| Formula | Functional | Interfacial energy γ [J/m^2] |
|---|---|---|
| Ta₂Si on a Si(111) substrate | DFT (r2SCAN) | 1.48 |
| α-FeSi₂ on a Si(111) substrate | DFT (r2SCAN) | 1.39 |
| Ag on Cd2SeTe(110) | DFT (r2SCAN) | 0.659 |
| Ag on an In₂AsP(001) substrate | DFT (r2SCAN) | 0.710 |
| Ru on a CdZnTe₂(001) substrate | DFT (r2SCAN) | 1.56 |
| CoSi₂ on a GaP(110) substrate | DFT (r2SCAN) | 1.42 |
| CaSi on an InAs(110) substrate | DFT (r2SCAN) | -0.836 |
| YAs on BeTe(001) | DFT (r2SCAN) | 0.350 |